DFT-r2SCAN run on BeZn2S3 (space group P3m1), (11-20) surface, 7.3 Å film finished: specific surface energy = 0.5 J/m²
DFT (LDA) run on MoPb2 (space group P6222, no. 180), (0001)-oriented surface, 10.1 Å film (remark: doubtful: it includes the strain energy of another functional's geometry) finished: specific surface energy = 0.3 J/m²